DFT results

According to HSE06, Ga_As near the Al2O3/As-terminated GaAs(001) interface (9.4 Å into the GaAs from interface 2, the lower As-terminated (001) face of GaAs against Al2O3, at a site bonded to 4 Ga) (remark: one site in one model) has a net spin magnetic moment in charge state +2 of 0.00 μ_B, a shortest interatomic distance from the Ga atom to a bonded neighbor, Ga, charge state +2 of 2.429 Å and a Q(Ga) from IAO analysis, charge state +2 of 0.10 e.
According to HSE06, interstitial-type H defect near the boundary of non-crystalline Al2O3 on non-crystalline Si3N4 (2.3 Å from interface 2 in a-Si3N4, bonded to 1 N for q = +1 and to 1 Si for q = -1) (remark: one site in one model) has a net spin magnetic moment in charge state -1 of 0.00 μ_B, a shortest interatomic distance from the H atom to a bonded neighbour, Si, charge state -1 of 1.453 Å and a Q(H) from IAO analysis, charge state -1 of -0.17 e.
According to HSE06, H_i near the HfO2/InP(001) interface with In termination (1.3 Å into the InP from interface 2, the lower cation-terminated (001) face of InP against HfO2, bonded to 1 O at charge +1, bonded to 1 Hf + 1 In at charge -1) (remark: one site in one model; its depth differs with its charge) has a net spin magnetic moment in charge state +1 of 0.00 μ_B, a shortest interatomic distance from the H atom to a bonded neighbour, O, charge state +1 of 0.970 Å and a Q(H) from IAO analysis, charge state +1 of 0.38 e.
At the HSE06 level, interstitial carbon near the 4H-SiC(1-100)/SiO2 interface (1.0 Å into the amorphous SiO2 from interface 2, bonded to 1 C + 1 O at charge +2, bonded to 1 C + 1 O + 1 Si at charge -2) (remark: one site in one model) shows a net spin magnetic moment in charge state -1 of 1 μ_B, a shortest interatomic distance from the C atom to a bonded neighbour, O, charge state -1 of 1.315 Å, a Q(C) from IAO analysis, charge state -1 of -0.17 e and a peak single-atom spin from Hirshfeld population analysis, on C, in the -1 charge state of 0.42 μ_B.